First-principles data

α-cristobalite SiO2(101) with 4.9 single silanols per nm², band of the antisymmetric Hf-O stretch of O bonded to C and Hf (one mode per cell) at the reacting site after the step O-H* + Hf(OEt)4 → O-Hf(OEt)3* + EtOH, 1.6 nm² cell | PBEsol (remark: not checked against measurements; the product may have lower forms) | infrared intensity per cell for polarization perpendicular to the surface 0.4 km/mol
β-phase Si3N4 (0001) surface with areal densities of 6.0 NH2/nm² and 6.0 NH/nm², band of the rock of NH2 bonded to Si (the highest in wavenumber of 3 such; one mode per cell) at the reacting site after the step N-H* + Hf(NMe2)4 → N-Hf(NMe2)3* + HNMe2, in-plane cell area of 1.5 nm² | PBEsol (remark: not checked against measurements; the product may have lower forms) | infrared intensity per cell for polarization perpendicular to the surface 6.5 km/mol
otherwise H-covered Si(110), band of the Si-H stretch of SiH bonded to three Si (2 modes per cell) beside the reacting site before the step SiH2Cl2(g) → SiHCl2* + H* (at two bonded surface atoms (bare Si and bare Si)), 1.3 nm² cell | PBEsol (remark: not checked against measurements) | infrared intensity per cell for polarization perpendicular to the surface 16 km/mol